Simulation summary

With r²SCAN, we obtain for L21 Ni2NbGa a shear modulus μ of 49 GPa and a modulus of elasticity in tension of 135 GPa. With r²SCAN+rVV10, we obtain for Hf2Te3 (R-3) an atomic volume of 27.6 Å³ per atom.